Formula; Symmetry; Theory; Formation energy [eV atom⁻¹]
Hf2Mn; Fd-3m; DFT (r2SCAN); -0.06
LiMgAuSn; F-43m; r²SCAN+rVV10; -0.42
Ca2(O2)F2; C2/m; DFT (r2SCAN); -3.20
Gd3Ag4Cd2; I4/mmm; DFT (r2SCAN); -0.24
Sr3Ta2O7; I4/mmm; DFT (r2SCAN); -3.10
RbLiCdTe2; I-4m2; r²SCAN+rVV10; -1.02
Cs2LiGaF6; P-3m1; DFT (r2SCAN); -3.08
MnCo5Ga6; Immm; DFT (r2SCAN); -0.17
antiperovskite manganese nickel nitride; -; DFT (r2SCAN); -0.36
Sc4AgAl3; Pmmm; DFT (r2SCAN); -0.42
Co2Mn3O8; Pmn2_1; r²SCAN+U; -1.72
TiCoPt; P4/nmm; DFT (r2SCAN); -0.58